First-principles data

Q: What does RPBE give for Zr at the fcc Cu Σ9 (221)[1-10] symmetric tilt GB (areal solute density 1/0.77 nm⁻²) (remark: the same calculation in r2SCAN missed its lab check)?
A: The min E_seg vs. substitutional solute in bulk Cu (E_seg < 0: segregation favored) is -0.58 eV.